DFT results

Crystal & Symmetry & Functional & Calculated energy band gap [eV] \\
\hline
GaMg$_{2}$AgSe$_{4}$ & #121 & HSE06 & 2.53 \\
BiNa$_{2}$KTe$_{3}$ & #198 & r²SCAN & 1.83 \\